Computed values

Compound; Space group; System; observed; Theory; Remark; Surface formation energy [J/m^2]
hcp Xe; P63/mmc; (10-11) surface; -; r2SCAN+rVV10; -; 0.1
pyrochlore Y2Mn2O7 (211) surface; -; -; -; r2SCAN meta-GGA; -; 2.0
In2Te2S (100) surface; Imm2, No. 44; -; -; r2SCAN+rVV10; -; 0.5
BaCaPd3PtTl2In2 (101) surface; Pm, No. 6; -; -; DFT (PBEsol); -; 0.8
LiBa2Ag16; R3m; (21-31) surface; -; r2SCAN meta-GGA; -; 0.8
TlMo3Se3 (11-20) surface; P63/m, No. 176; -; -; r2SCAN meta-GGA; -; 0.2
rutile (TiO2); -; (100) face; TiO2 (rutile, P42/mnm): mean surface energy 2.2 J/m² (surface enthalpy); r2SCAN meta-GGA; -; 0.9
Chevrel-phase Mo3Te4 (10-11) surface; -; -; -; r2SCAN+rVV10; -; 0.4
Bi5Nb3O16 (111) surface; P2, No. 3; -; -; r2SCAN meta-GGA; may be polar; 0.9
Cr4ZrN5; I4/m; (310) surface; -; r2SCAN meta-GGA; -; 1.5
CsAgZrS3 (150) surface; Cmcm, No. 63; -; -; r2SCAN+rVV10; -; 0.5
HfZr4Ge3 (111) surface; I4/mcm, No. 140; -; -; r2SCAN meta-GGA; -; 1.8
ZrRuBeSi (110) surface; F-43m, No. 216; -; -; DFT (PBEsol); -; 1.6
Cu2SiO4 (110) surface; I41/amd, No. 141; -; -; r2SCAN+U; -; 1.2
ScWC2 (11-28) surface; P63/mmc, No. 194; -; -; r2SCAN meta-GGA; -; 2.2
Li4Sc3Zr7Ir8Cu3Sn6Sb4; Pm; (110) surface; -; r2SCAN meta-GGA; may be polar; 1.7
Sr6RhCu5As6 (10-11) surface; P-62m, No. 189; -; -; r2SCAN meta-GGA; -; 0.9
Ag3Sn5P6 (0001) surface; R3m, No. 160; -; -; r2SCAN meta-GGA; perhaps lowered by a distortion; 0.5
Hf2Ni; I4/mcm; (112) surface, no spin; -; r2SCAN meta-GGA; -; 2.1
PdTeO3; P21/m; (001) surface; -; r2SCAN+rVV10; -; 0.4
Ta3W5Mo4 (20-1) surface; C2/m, No. 12; -; -; r2SCAN meta-GGA; -; 3.5
Zn2GaO2(BO3); Pbam; (101) surface; -; r2SCAN meta-GGA; -; 1.0
Hf2TiN (103) surface; Immm, No. 71; -; -; r2SCAN meta-GGA; -; 1.9
RbFeSe2 (110) surface; C2/c, No. 15; -; -; r2SCAN+rVV10; -; 0.2